First-principles data

According to r²SCAN+rVV10, Ni$_2$WSe$_4$ [I-42m] has a D(E$_F$) of 0.58 per eV per atom.
At the DFT (r2SCAN) level, Y2Rh3Si5 [C2/c] shows a D(E$_F$) of 0.38 per eV per atom.